Calculated properties

Task: estimate the PBEsol result for Pd3Pt2Ni3 (R3m) (under 4 GPa).
Answer: total magnetic moment per atom 0.4 μ_B/atom

Task: estimate the HSE06 result for CsMnFeO6 (P-31m) (remark: not the ground state; doubtful).
Answer: total magnetic moment per atom 0.6 μ_B/atom

Q: What does PBEsol give for antiperovskite tetracobalt nitride (ε_[001] = -1%, uniaxial)?
A: The total magnetic moment per atom is 1.2 μ_B/atom.

Q: What does r2SCAN give for CuSO4 (C2/c)?
A: The total magnetic moment per atom is 0.2 μ_B/atom.

Task: estimate the mBJ result for NiPS3 (nickel thiophosphate) (C2/m).
Answer: total magnetic moment per atom 0.0 μ_B/atom

Q: What does WC give for Fe6GaCd (P4/mmm)?
A: The total magnetic moment per atom is 1.8 μ_B/atom.

Task: estimate the rev-vdW-DF2 result for CrP2Se6 (R3) (biaxial ε∥ = -3%, (0001) plane).
Answer: total magnetic moment per atom 0.2 μ_B/atom

Task: estimate the PBEsol result for Co10FeCu (Cm).
Answer: total magnetic moment per atom 1.5 μ_B/atom

Task: estimate the PBEsol+SOC result for Ni7Sn (P-6m2) (biaxial ε∥ = -3.6%, (0001) plane).
Answer: total magnetic moment per atom 0.2 μ_B/atom

Q: What does PBEsol give for NiHf (Pm-3m) (lattice parameters set to NiTi values)?
A: The total magnetic moment per atom is 0.0 μ_B/atom.

Q: What does AM05 give for CePt (Pm-3m) (remark: doubtful: the run may have ended in a false, metastable or unconverged electronic or spin state)?
A: The total magnetic moment per atom is 0.0 μ_B/atom.

In the lab, Co (P63/mmc) shows a saturation moment per atom of 1.71 μB (298 K).
Q: What does r2SCAN give for Co (P4132)?
A: The total magnetic moment per atom is 1.8 μ_B/atom.